Simulation summary

HSE06 on r2SCAN geometries gives a Zn atom (bonded to 3 O; 3.43 Å from the defect) at interstitial H (charge -1; as H on metal; nearest metals Zn at 1.7 Å, Zn at 1.8 Å, Zn at 2.6 Å, Zn at 3.3 Å and Zn at 3.3 Å) in amorphous Ga-Zn-O with Ga:Zn = 1:5 (remark: such values missed their lab check; a learned potential made the glass; usually not the lowest form at this charge) a ⁶⁷Zn quadrupole coupling constant (C_Q) of 59.5 MHz.
HSE06-D3//r2SCAN+rVV10 predicts that HNMe2 adsorbed on dried amorphous SiO2, with strained, exposed Si and 1.4 free OH per nm² (molecular adsorption, coverage 0.69 nm⁻²) (remark: the same calculation in r2SCAN+rVV10 missed its lab check; one small patch, and a learned potential made the glass; the surface is metastable, as it has a lower form) has an adsorption energy E_ads (negative = exothermic) of -1.96 eV.